Computed values

crystal & case & theory & remark & result \\
\hline
Ni(CH2CHCH2)Cp adsorbed on Ni/Si-terminated NiSi(111) precovered with 2.6 Si per nm² & cell cross-section 1.16 nm^2 & RPBE//rev-vdW-DF2 & the same calculation in rev-vdW-DF2 missed its lab check on clean surfaces & E_f vs. gas-phase Ni(CH2CHCH2)Cp -0.50 eV \\
H adatom on Mo(321) precovered with 1.8 ethylbenzene molecules per nm² & 1.67 nm² cell, PhEt: ethylbenzene & RPBE//rev-vdW-DF2 & the same calculation in rev-vdW-DF2 missed its lab check on clean surfaces & E_form (ref. H2(g)) -0.37 eV \\
Ir(Me-amd) adsorbed on Si-terminated IrSi(011) (axes b < a < c) precovered with 15.3 Si per nm² & 1.57 nm² cell, Me-amd: N,N'-dimethylacetamidinate & RPBE//rev-vdW-DF2 & the same calculation in rev-vdW-DF2 missed its lab check on clean surfaces; the surface itself rearranges; the layer rearranges into a higher form than its reference, and a lower one may exist; the layer is metastable & formation energy w.r.t. Ir(s) + CH4(g) + NH3(g) + H2(g) 3.37 eV; ΔΔE_ads vs. clean surface (positive = weaker binding) -1.75 eV \\
NH2 adsorbed on Si-terminated TaSi2(10-12) precovered with 7.9 N per nm² & 1.53 nm² cell & optB88-vdW//rev-vdW-DF2 & the same calculation in rev-vdW-DF2 missed its lab check on clean surfaces; the surface itself rearranges; the search may have missed a lower arrangement of the layer; may include a further rebuilding of the surface & formation energy referenced to gas-phase NH3 and H2 -1.34 eV; ΔΔE_ads vs. clean surface (positive = weaker binding) -0.11 eV \\
CH3CO adsorbed on the Al/Ru termination of RuAl(110) & - & r2SCAN+rVV10//rev-vdW-DF2 & the same calculation in rev-vdW-DF2 missed its lab check; the slab's lower magnetic state isn't used & formation energy referenced to gas-phase CH4, H2O and H2 1.17 eV \\
TiF2 adsorbed on Al-terminated Al3Ti(110) precovered with 10.7 C per nm² & 1.4 nm² cell & r2SCAN+rVV10//rev-vdW-DF2 & the same calculation in rev-vdW-DF2 missed its lab check on clean surfaces; the surface itself rearranges; the layer rearranges into a lower form than its reference; an adsorbed state may be short-lived; the layer has a lower arrangement that the search missed; may include a further rebuilding of the surface & reaction energy of formation from solid titanium, gaseous HF and gaseous H2 -6.67 eV; ΔΔE_ads vs. clean surface (positive = weaker binding) -2.64 eV \\
SiH3 adsorbed on Si-terminated Mo3Si(110) precovered with 7.4 CH3 per nm² & 1.35 nm² cell & RPBE//rev-vdW-DF2 & the same calculation in rev-vdW-DF2 missed its lab check on clean surfaces; the layer rearranges into a lower form than its reference & formation energy referenced to gas-phase SiH4 and H2 0.39 eV; ΔΔE_ads vs. clean surface (positive = weaker binding) 1.07 eV \\
NH2 on Al/Cu-terminated η2-CuAl(001) (axis setting b < c < a) & - & RPBE//rev-vdW-DF2 & the same calculation in rev-vdW-DF2 missed its lab check & formation energy referenced to gas-phase NH3 and H2 -0.86 eV \\
an interstitial N2 molecule in amorphous In-Ga-Zn oxide (In:Ga:Zn = 1:1:4) & at a site beside a void where it rests at charge 0 as an N2 molecule, with N bonded to no metal, and N bonded to Zn at 2.46 Å, Fermi level at the conduction band minimum, against N2 gas & DD-PBE0 & a learned potential made the glass; not checked against measurements; without dispersion; one site in one model; includes a lasting rearrangement of the glass & E_f (q = 0) 1.48 eV \\
S on O's site near the interface of amorphous SiO2 on monolayer MoS2 & 4.1 Å into the amorphous SiO2 from interface 2, at a site bonded to 2 Si, Fermi level at the VBM of monolayer MoS2, against orthorhombic S8 and O2 molecules & HISS & one site in one model; not checked against measurements & E_f (q = 0) 3.48 eV \\
atomic Rh adsorbed on Al/Rh-terminated RhAl(110) precovered with 11.9 Al per nm² & 1.01 nm² cell & RPBE//rev-vdW-DF2 & the same calculation in rev-vdW-DF2 missed its lab check on clean surfaces & formation energy against Rh(s) -2.31 eV; ΔΔE_ads vs. clean surface (positive = weaker binding) -3.07 eV \\
a-In-Ga-O (In:Ga = 1:1) containing an Cl_i defect & site where it relaxes to chloride at q = -1, with Cl–In bonds of 2.46 and 2.66 Å, Fermi level at the CBM, referenced to ½Cl2 & hybrid DFT (HSE06) & a learned potential made the glass; not checked against measurements; one site in one model & E_f (q = -1) 0.04 eV \\